When tetragonal TiMnPt₂ in P4/mmm, tetragonal is calculated with r2SCAN meta-GGA, the volume is 14.8 Å³/atom.